Simulation summary

Formula & System & Method & Remark & Removal energy at the easiest site found, with any ligands taken from the surface [eV] \\
\hline
F/Rh(111) with 4.0 F atoms nm⁻² adsorbed on the originally clean surface & removal of one surface atom as RhF3(g), 0.75 nm² surface cell & RPBE//r2SCAN+rVV10 & not checked against measurements; an upper bound; its electronic state is in doubt; r2SCAN+rVV10's magnetism here may be an artefact & 3.95 \\
(11-20) face of 4H-SiC, initially bare, after uptake of 1.9 Br per square nanometre & removal of one surface atom as SiBr(g), 1.07 nm² surface cell & HSE06//r2SCAN+rVV10 & not checked against measurements; an upper bound & 8.55 \\
germanium (100) surface, initially bare with p(2×2) buckled dimers, with 7.8 × 10¹⁴ I atoms/cm² adsorbed & removal of one surface atom as GeI2(g), 1.28 nm² surface cell & rev-vdW-DF2//r2SCAN+rVV10 & not checked against measurements; a rebuilt layer, which a real surface needn't reach; an upper bound & 0.72 \\
O/Ir(111) with 23.6 O atoms nm⁻² adsorbed on the originally clean surface & removal of one surface atom as IrO2(g), 0.76 nm² surface cell & r2SCAN+rVV10 & not checked against measurements; a rebuilt layer, which a real surface needn't reach; an upper bound; r2SCAN+rVV10's magnetism here may be an artefact & 5.41 \\
monolayer MoS2 with 2.9 H per nm² adsorbed & removal of one surface atom as SH(g), 1.40 nm² surface cell & HSE06//r2SCAN+rVV10 & not checked against measurements; a rebuilt layer, which a real surface needn't reach; an upper bound & 0.52 \\
bare 2×2-reconstructed Si(111) containing adatoms and rest atoms, following iodine adsorption to 3.9 × 10¹⁴ cm⁻² & removal of one surface atom as SiI(g), 1.53 nm² surface cell & RPBE//r2SCAN+rVV10 & not checked against measurements; a rebuilt layer, which a real surface needn't reach; an upper bound & 4.16 \\
(0001) surface of GaN, three quarters of its topmost gallium atoms capped by NH2 and the remainder by NH3, following adsorption of 3.8 HF per square nanometer & removal of one surface atom as GaF3(g), 1.05 nm² surface cell & r2SCAN+rVV10 & not checked against measurements; an upper bound; the polar slab has an unscreened field & 7.30 \\
H/Ru(10-10) with 6.5 H atoms nm⁻² adsorbed on the originally clean surface & removal of one surface atom as Ru(g), 0.92 nm² surface cell & r2SCAN+rVV10 & not checked against measurements; an upper bound; its electronic state is in doubt; r2SCAN+rVV10's magnetism here may be an artefact & 7.89 \\